monoclinic CoPdNi<sub>3</sub>(010) slab (Cm, monoclinic), 7.6 Å film | HSE06 hybrid DFT (remark: doubtful: the cells may be in different spin or electronic states, so their differences needn't come from the stated change) | work function 4.1 eV
tetragonal IrPt<sub>3</sub>(100) slab (P4/nmm, tetragonal), 8.2 Å film | HSE06 hybrid DFT | work function 5.3 eV